Computed values

| Crystal | Space group | System | Theory | Tc (anisotropic Eliashberg, r2SCAN, any SOC correction included) [K] |
|---|---|---|---|---|
| KC6 | P6/mmm | spin-orbit: if heavy | anisotropic Eliashberg theory in r2SCAN | 8.6 |